{"compound": "NbW5", "space_group": "No. 65", "method": "PET-MAD-S 1.6 (machine-learned potential)", "lowest optical phonon at the zone centre (negative if imaginary) [cm⁻¹]": 57.82}
{"compound": "ordered In0.6Ga0.2Al0.2N", "space_group": "No. 160", "method": "PET-OMat-S (machine-learned potential)", "volume [Å³/atom]": 14}
{"compound": "N2ScY", "space_group": "No. 10", "method": "PET-OMat-S (machine-learned potential)", "volume [Å³/atom]": 13}
{"compound": "Ge4SiSn", "space_group": "No. 156", "method": "PBEsol", "remark": "doubtful: it includes the strain energy of another functional's geometry", "formation energy [eV/atom]": 0.1}